Simulation summary

r²SCAN+U run on BaGdCuFeO5 (P4mm) finished: electron mass (in the ab plane) = 0.66 m_e
DFT-r2SCAN run on CsMg2Zn2P3 (P-4m2) finished: electron mass (in the ab plane) = 0.35 m_e, electron mass (along c) = 0.46 m_e
r²SCAN+rVV10 run on K4BaP2S8 (Ibam) finished: electron mass (along c) = 1.3 m_e, electron mass (along a) = 4.8 m_e, electron mass (along b) = 25 m_e
r²SCAN+rVV10 run on C4H9B5La2O15 (Cc) finished: electron mass (along c) = 4.6 m_e